1. bare α-quartz SiO2(0001), closed by siloxane bridges, band of the Si-O stretch of O bonded to Hf and Si (mixed with the motion of the slab's own bonds; one mode per cell) at the reacting site after the step HfCl4 → HfCl3* + Cl*, 1.4 nm² surface cell: DFT (PBEsol) (remark: not checked against measurements; the product may have lower forms) IR intensity per cell with the field normal to the surface 200 km/mol